[PBEsol] YCrO3 (space group Pnma), (100) surface, 11.1 Å film (remark: not the ground state): IP = 3.91 eV